Computed values

Calculations on the reaction O-[C5H13O2Si]* + HfI4 → O-HfI3* + [C5H13O2Si]I at a full inhibitor layer of trimethoxy(propyl)silane (bound by Si(nPr)(OMe)3 + H* → SiC5H13O2* + CH4O; 2.8 per nm²), less one molecule per cell, on amorphous SiO2 with 4.1 OH per nm² (1.45 nm² cell) with r²SCAN+rVV10 (remark: not checked against measurements; one patch of a glass that a learned potential made; the slab has a lower form) yield a ΔE‡ relative to the separated reactants of 0.82 eV, an activation barrier relative to the adsorbed state of 2.21 eV, a ΔE, separated reactants → adsorbed products of -0.34 eV and a ΔE_rxn (separated reactants → separated products) of 0.51 eV.

Calculations on the reaction O-[C3H9Si]* + HfCl4 → O-HfCl3* + [C3H9Si]Cl at a full inhibitor layer of (dimethylamino)trimethylsilane (bound by SiMe3(NMe2) + H* → SiC3H9* + C2H7N; 2.8 per nm²), less one molecule per cell, on Cu2O(100) with 5.6 bridging OH/nm² (model of native copper oxide) (lateral cell area: 1.43 nm²) with optB88-vdW//r²SCAN+rVV10 (remark: not checked against measurements) yield a ΔE‡ relative to the separated reactants of 0.63 eV, an activation barrier relative to the adsorbed state of 2.21 eV, a ΔE, separated reactants → adsorbed products of -0.25 eV and a ΔE_rxn (separated reactants → separated products) of 0.13 eV.

With r²SCAN on r²SCAN+rVV10 geometries, we obtain for the reaction Ti-O + H2O → Ti-OH + H-O of one molecule with one Ti-O bond in TiO2 glass (local geometry of one bond selected for a low transition state: length 1.88 Å, Ti–O–Ti angles involving it 101° and 127°, 5 O nearest neighbours at the attacked Ti, 3 Ti at the leaving O) (remark: barely checked against measurements; a learned potential made the glass; other bonds change too; probably about 0.2 eV too low, to judge by coupled cluster on molecules; the search is unsure in glasses with a metal; the attacked bond doesn't fully break) a ΔE‡ (relative to the separated gas molecule and glass) of -0.01 eV and an energy barrier relative to the most stable pre-reaction complex at the bond of 0.74 eV.

With HSE06-D3(BJ)//r²SCAN+rVV10, we obtain for the reaction O-H* + MoCl5 → O-MoCl4* + HCl at a full inhibitor layer of acetic acid (bound by AcOH + OH* → C2H3O2* + H2O; 5.4 per nm²) on amorphous Al2O3 with 7.2×10¹⁴ OH/cm² (lateral cell area: 1.11 nm²) (remark: not checked against measurements; a higher saddle may lie on the way; a surface atom is drawn up, over an unknown barrier; an unconfirmed saddle; one patch of a glass that a learned potential made; other bonds change too; the reference layer relaxed to a lower form; the slab has a lower form) a ΔE‡ relative to the separated reactants of 1.59 eV, an activation barrier relative to the adsorbed state of 2.81 eV and an ETS(inhibited) − ETS(uninhibited), each at its best site of 3.04 eV.